Calculated properties

At the RPBE//rev-vdW-DF2 level, the reaction AlH(acac)* → Al(acac)* + H* on Al/Cu-terminated η2-CuAl(001) (axes b < c < a) (acac: acetylacetonate) (remark: this method puts whole depositions too far uphill) shows a reaction energy for separately adsorbed reactants and products of 0.61 eV.